Computed values

- Si2SSe3 [Cm], Sb substituting for Se (site 3 of 3), 1 in 18: r²SCAN+rVV10 M$_{tot}$ per cell 1 Bohr magnetons, maximum local spin moment 0.333 Bohr magnetons
- cubic Gd$_2$Zr$_2$O$_7$ (gadolinium zirconate) [Fd$\bar{3}$m], substitutional Cl impurity at the O site (next to 4 Gd), 1 in every 28 substituted: r²SCAN M$_{tot}$ per cell 55 Bohr magnetons, maximum local spin moment 6.913 Bohr magnetons